DFT results

1. copper (Cu) [Fm$\bar{3}$m], (100) cleavage through a layer of substitutional S on Cu sites, 1 S per 4 primitive in-plane unit cells (planar density 3.92 × 10¹⁴ cm⁻²), electrically neutral cell, fracture plane between layers initially 1.79 Å apart: RPBE on rescaled r²SCAN geometries (remark: the same calculation in r2SCAN missed its lab check) change in relaxed work of separation per S atom (bulk-to-surface segregation energy, negative if embrittling) -1.19 eV, relative change in relaxed W$_{sep}$ vs. the pure crystal -28.4 %